Calculated properties

r2SCAN+rVV10 gives the reaction [C4H10O3Si]H* + Hf(NMe2)4 → [C4H10O3Si]Hf(NMe2)3* + HNMe2 (Hf(NMe2)4 = tetrakis(dimethylamido)hafnium) at a full inhibitor layer of butyltrihydroxysilane (bound by Si(nBu)(OH)3 + OH* → SiC4H11O3* + H2O; 4.2 per nm²), less one molecule per cell, on amorphous HfO2 surface with an OH density of 6.7 nm⁻² (simulation cell cross-section 1.19 nm²) (remark: one patch of a glass that a learned potential made; the reference layer relaxed to a lower form) a reacting H-N distance at the transition state of 1.63 Å, a reacting Hf-O distance at the transition state of 2.41 Å, a reacting O-H distance at the transition state of 1.04 Å and a reacting Hf-N distance at the transition state of 2.13 Å.